Calculated properties

We ran rev-vdW-DF2 on Si2Cl6 adsorbed on Si-terminated NbSi2(10-12) precovered with 3.3 N(CH3)2 per nm² (1.53 nm² cell) (remark: an adsorbed state may be short-lived) and found that its length of the longest Cl-Si bond within the adsorbed species is 2.06 Å and its intramolecular Si–Si bond length of the adsorbed species is 2.35 Å.
When SiCl4 adsorbed on Si-terminated tetragonal MoSi2(112) precovered with 1.8 C6H6 per nm² (1.65 nm² cell) is calculated with rev-vdW-DF2, the length of the longest Cl-Si bond within the adsorbed species is 2.04 Å.
When SiHCl3 adsorbed on Si-terminated PtSi(011) (axes b < a < c) precovered with 3.8 CH3 per nm² (1.58 nm² cell) is calculated with rev-vdW-DF2, the length of the longest Cl-Si bond within the adsorbed species is 2.06 Å and the Si–H bond length in the adsorbate is 1.48 Å.
We ran rev-vdW-DF2 on SiCl4 adsorbed on the Si-terminated TaSi2(10-12) surface precovered with 11.8 Si atoms/nm² (1.53 nm² cell) and found that its length of the longest Cl-Si bond within the adsorbed species is 2.04 Å.
When SiCl4 adsorbed on the Si-terminated NiSi2(111) surface precovered with 15.6 Si atoms/nm² (1.15 nm² cell) is calculated with rev-vdW-DF2, the length of the longest Cl-Si bond within the adsorbed species is 2.04 Å.